{"compound": "Ti6Nb2Mo", "space_group": "P-3m1", "method": "r²SCAN", "bandwidth of hyperbolic dispersion [eV]": 0.00, "⟨ε2^inter⟩ (800–2500 nm)": 45}
{"compound": "Ca2Pt4Ga3", "space_group": "Cmce", "method": "r²SCAN", "bandwidth of hyperbolic dispersion [eV]": 0.00, "⟨ε2^inter⟩ (800–2500 nm)": 49}
{"compound": "Ni9CuGa2", "space_group": "P4/mmm", "method": "r²SCAN", "bandwidth of hyperbolic dispersion [eV]": 0.00, "⟨ε2^inter⟩ (800–2500 nm)": 59}
{"compound": "YPt4Ga2", "space_group": "P42/mnm", "method": "r²SCAN", "bandwidth of hyperbolic dispersion [eV]": 0.00, "⟨ε2^inter⟩ (800–2500 nm)": 30}
{"compound": "V4Mo3Ru", "space_group": "Pmmm", "method": "r²SCAN", "bandwidth of hyperbolic dispersion [eV]": 0.00, "⟨ε2^inter⟩ (800–2500 nm)": 46}
{"compound": "Hf6PdSn2", "space_group": "P-62m", "method": "r²SCAN", "bandwidth of hyperbolic dispersion [eV]": 0.00, "⟨ε2^inter⟩ (800–2500 nm)": 25}
{"compound": "Ni3CuZn2", "space_group": "P4/mmm", "method": "r²SCAN", "bandwidth of hyperbolic dispersion [eV]": 0.00, "⟨ε2^inter⟩ (800–2500 nm)": 38}
{"compound": "Hf2Rh5Ir", "space_group": "Pbam", "method": "r²SCAN", "bandwidth of hyperbolic dispersion [eV]": 0.00, "⟨ε2^inter⟩ (800–2500 nm)": 42}